DFT results

Compound  Symmetry  Case  Theory  Remark  Result  measured
MgMn2Te3  Cmc2_1, no. 36  -  hybrid DFT (HSE06)  -  calculated minimum direct band gap 3.34 eV; calculated E_gap with SO coupling 3.06 eV  -
IrSi2O6  P-1, no. 2  -  r2SCAN+rVV10  -  max. atomic moment 0.36 μB; μ0M 0.00 T; energy of the lowest non-ferromagnetic order relative to the ferromagnetic state -5 meV per magnetic atom  -
Zn2GeO3  C2/c  -  DFT (r2SCAN)  -  enthalpy of formation -1.40 eV atom⁻¹  -
CoGaSb2  Cm, no. 8  -  r2SCAN+rVV10  -  net spin moment 0.00 μ_B/atom  -
MgTi3O6  Ia-3, no. 206  double counting: following, bands: r2scan, kelvin: 600  r2SCAN+DMFT at 600 K  -  proportion of states on the magnetic ions at the poorer edge of the DMFT band gap, defined as 0 if the gap is absent or set by a broad band 0.00 %  -
Mg2Al4ZrSiN8  P1, no. 1  -  DFT (r2SCAN)  -  enthalpy of formation -1.48 eV atom⁻¹  -
FeIrO3  P6_3/mmc, no. 194  -  DFT (r2SCAN)  -  max. atomic moment 3.52 μB; μ0M 0.00 T; energy of the lowest non-ferromagnetic order relative to the ferromagnetic state -259 meV per magnetic atom  -
NaSr2CdSnBi  P3m1, no. 156  (0001) surface  r2SCAN+rVV10  may be polar  surface energy per unit area 0.71 J m⁻²  -
Y2Co2Se5  P-4m2  -  r2SCAN+rVV10  -  volumetric mass density 5.47 g/cm3; signed distance to the hull of all other phases (positive above) 44 meV/atom; crystal binding energy relative to isolated atoms 4.88 eV atom⁻¹  -
CoSc2ZrO6  Pcca, no. 54  -  r2SCAN+U  the magnetic order is undecided  max. atomic moment 2.63 μB; μ0M 0.00 T; energy of the lowest non-ferromagnetic order relative to the ferromagnetic state -1 meV per magnetic atom  -
CuAsF5  C2/c, no. 15  -  r2SCAN+rVV10  -  volumetric mass density 4.25 g/cm3; signed distance to the hull of all other phases (positive above) 59 meV/atom; crystal binding energy relative to isolated atoms 3.71 eV atom⁻¹  -
ZnO  P63/mmc  -  DFT (r2SCAN)  -  enthalpy of formation -1.44 eV atom⁻¹  ZnO (wurtzite, P63mc): formation enthalpy -350.5 kJ/mol (298.15 K)
La2SI2  R-3m, no. 166  -  rev-vdW-DF2  -  enthalpy of formation -1.83 eV atom⁻¹  -
Ba2MoO4  I4/mmm, no. 139  -  r2SCAN+rVV10  -  enthalpy of formation -2.78 eV atom⁻¹  -
LiHgIn3Bi4  P-43m, no. 215  -  r2SCAN+rVV10  -  volumetric mass density 7.48 g/cm3; signed distance to the hull of all other phases (positive above) 38 meV/atom; crystal binding energy relative to isolated atoms 2.36 eV atom⁻¹; DOS at the Fermi level 0.06 per eV per atom  -
Y2BiSe  P63/mmc  -  DFT (r2SCAN)  -  enthalpy of formation -1.53 eV atom⁻¹  -
KCdAs  Pnma, no. 62  -  DFT (r2SCAN)  -  cell volume per atom 25.9 A^3/atom  -
Zn7FeScO10  R3m, no. 160  -  r2SCAN+U  -  volumetric mass density 5.37 g/cm3; signed distance to the hull of all other phases (positive above) 12 meV/atom  -
PbY2ZrO6  R3, no. 146  -  DFT (r2SCAN)  -  volumetric mass density 6.54 g/cm3; signed distance to the hull of all other phases (positive above) 96 meV/atom; crystal binding energy relative to isolated atoms 6.61 eV atom⁻¹  -
SmYMn2AlGe2Si  Amm2, no. 38  -  DFT (r2SCAN)  -  enthalpy of formation -0.62 eV atom⁻¹  -
coesite (SiO2)  C2/c  -  DFT (r2SCAN)  -  enthalpy of formation -3.01 eV atom⁻¹  formation enthalpy -216.4 kcal/mol (coesite)
Y4Fe3CoB4  P-42m, no. 111  double counting: fixed, bands: pbesol, kelvin: 600  PBEsol+DMFT at 600 K with a fixed double counting, paramagnetic  -  Eg (DMFT, paramagnetic) 0.0 eV; mass renormalisation factor within DMFT 1.22; Sommerfeld coefficient γ per formula unit from DMFT 35.2 mJ/(mol K²); largest dynamically screened local magnetic moment along a single axis in the paramagnetic phase (DMFT) 0.32 μB; maximum instantaneous local moment along a single axis (DMFT) 1.72 μB  -
Fe7Ni2Al  P4/mmm, no. 123  -  DFT (r2SCAN)  -  volumetric mass density 7.62 g/cm3; signed distance to the hull of all other phases (positive above) 23 meV/atom; crystal binding energy relative to isolated atoms 4.71 eV atom⁻¹; DOS at the Fermi level 0.62 per eV per atom  -
Nd5Co7BH9  P4/nmm, no. 129  -  DFT (r2SCAN)  4f moments left out; the magnetic order is undecided  max. atomic moment 2.13 μB; μ0M 0.52 T; magnitude of the spin polarisation of the Fermi-level density of states 40 %; energy of the lowest non-ferromagnetic order relative to the ferromagnetic state 0.0 meV per magnetic atom  -